First-principles data

Within rev-vdW-DF2, the surface reaction cyclo[C(CC)CHCHC(CO)CHCH](ads) → cyclo[C(CC)CHCHCCHCH](ads) + CO(ads) on Ru(10-11) (remark: not checked against measurements) is found to have a surface reaction energy ΔE, each adsorbate in its own cell of 0.05 eV.

Within rev-vdW-DF2, the elementary step cyclo[C(CH2CH3)CHCH(O)CHCHCH]* + O* -> cyclo[C(CHCH3)CHCH(O)CHCHCH]* + OH* on the Mo(111) surface (remark: not checked against measurements) is found to have a surface reaction energy ΔE, each adsorbate in its own cell of 0.17 eV.

Within rev-vdW-DF2//r2SCAN+rVV10, the reaction O-H* + (O)2SiHCl* → (O)3SiH* + HCl (later ligand exchange; following O-H* + SiHCl3 → O-SiHCl2* + HCl and then O-H* + O-SiHCl2* → (O)2SiHCl* + HCl; the grafted Si is bonded to two O of the surface) on non-crystalline SiO2 with 4.1 surface OH per nm² (1.45 nm² supercell) (remark: not checked against measurements; one patch of a glass that a learned potential made) is found to have a best-site reaction energy, products separated of 1.06 eV.